r2SCAN predicts that a Zn atom (bonded to 4 O; 3.33 Å from the defect) at an O vacancy holding one H (charge -1; as H on metal; the missing O was bonded to 1 Ga and 3 Zn; nearest metals Zn at 1.7 Å, Ga at 1.7 Å, Zn at 1.8 Å, Zn at 2.1 Å and Zn at 3.7 Å) in amorphous oxide of Ga and Zn in the atomic ratio 1:1 (remark: not checked against measurements; a learned potential made the glass; it may ionize in a larger cell; metals trap two of the electrons; without the cell's charged background, about 0.2 eV higher per unit of positive charge; with the core hole its sign may differ) has an initial-state Zn 1s binding-energy shift (relative to its element's mean in the defect-free film) of -0.05 eV and an initial-state Zn 1s binding-energy shift (relative to the same atom without the defect) of -0.12 eV. r2SCAN ΔSCF on r2SCAN+rVV10 geometries predicts that a C atom (bonded to 3 H and C; one of 2 alike) of intact adsorbed iPrOH on bare Si$_{0.5}$Ge$_{0.5}$(100) slab with surface dimers buckled in a p(2 × 2) pattern (surface concentration Γ = 0.82 nm⁻²) (remark: one random arrangement of the alloy) has a core-level C 1s binding energy (from the vacuum level of the adsorbate-free surface, calibrated to one measured line) of 290.17 eV. LC-ωPBE-D3(BJ)/SMD//B3LYP-D4 predicts that the etch reaction of GeH(GeH$_3$)(OH)-GeH$_3$ with N(CH$_3$)$_4$⁺/OH⁻ (germanium cluster model, Ge-Ge bond breaking, aqueous) (3 more waters included explicitly, 1 mol dm⁻³ etchant with its components already associated, proceeds associatively) (remark: this method missed its lab check; ωB97M-V's barriers for Ge and SiGe are far above those from measured etch rates) has a Gibbs energy barrier at 25 °C (largest rise from the reactants or any minimum reached first) of 74.7 kJ/mol and a log10 of the Eyring rate per bond in s⁻¹ (25 °C, 1 mol/L of preassociated etchant) of -0.3. r2SCAN + one-dimensional multiphonon theory with HSE06 coupling gives the N$_{\mathrm{i}}$ defect in 3C-silicon carbide in F$\bar{4}$3m (total spin moment of 1 μB in the +2 charge state and 0 μB in the +1 charge state) (remark: the spin is unsure; a lower electronic state was found; other routes probably dominate; such values missed their lab check badly, and real capture can be far faster) a direct multiphonon capture cross-section at 300 K (electron capture at charge +2) of 3.7e-23 cm² and a direct multiphonon capture cross-section at 300 K (hole capture at charge +1) of 5e-20 cm².